Calculated properties

| Crystal | Space group | Method | Remark | Electron effective mass [electron masses] |
|---|---|---|---|---|
| CdCu₂SiSeSTe₂ | P1 | DFT-PBEsol | - | 0.08 |
| InCsH₄ | F-43m | DFT (LDA) | - | 0.57 |
| Ag5InF8 | C2/m | DFT-PBEsol | doubtful: the gap is so narrow that the bands may be inverted | 0.52 |
| ordered Na₁.₂₅Li₀.₇₅O | P-43m | DFT-PBEsol | - | 0.40 |
| InCdYO₄ | R3m | DFT-r2SCAN | - | 0.24 |
| BeNa₂GeS₄ | I-4 | DFT-r2SCAN | - | 2.21 |
| AgCuS₂C₂O₆F₆ | R3 | rVV10 | - | 1.03 |
| ordered In₀.₂Ga₀.₈P | I-4m2 | DFT-PBEsol | - | 0.16 |
| CaNaP | P4/nmm | rMGGAC | doubtful | 0.40 |
| ZnAg₂SiSTe₃ | Cm | DFT-r2SCAN | - | 0.13 |
| Bi₇AsS₁₂ | Pm | rVV10 | - | 0.53 |
| InKH₂ | Cmcm | SG4 | - | 0.13 |
| NbFr₂SeICl₄ | I4mm | DFT-r2SCAN | - | 2.69 |
| K2PdH6 | Fm-3m | DFT-r2SCAN | - | 0.59 |
| half-Heusler IrTiAs | - | mBEEF | - | 0.21 |
| CdNaRbO₂ | C2/m | AM05 | - | 0.28 |